Calculated properties

layer of sphalerite-structure BP 20 micrometres thick containing 2 × 10¹⁵ dopants per cubic centimetre | VASP (PBE) | electrical breakdown voltage 480 V | peak E-field at breakdown 0.608 MV/cm | field for an electron ionization rate of 10⁴ cm⁻¹ 0.759 MV/cm | electron drift velocity v_n at electrical breakdown 1.35 10⁷ cm/s
10 um, 1E16/cm3 doped 3C-C drift region | VASP (PBE) | electrical breakdown voltage 1310 V | electron drift velocity v_n at electrical breakdown 1.65 10⁷ cm/s